When Al2GaP3 [Cmc2_1] (Cmc21 site ordering, fraction of unlike pairs = 33%) is calculated with PBE+D3(BJ) (remark: doubtful: it includes the strain energy of another functional's geometry), the formation energy from the elements is -0.5 eV per atom.